the gas-phase protolysis WH2Cp2 + PH3 → WH2(PH2)Cp + CpH was studied in ωB97X-D3(BJ), where its W-P distance (new bond in the first product) equals 2.32 Å, its W-P Mayer bond order (new bond in the first product) equals 1.20, its Hirshfeld charge on the W in the first product equals 0.14 e, its H-C distance (new bond in the second product) equals 1.11 Å and its H-C Mayer bond order (new bond in the second product) equals 0.92.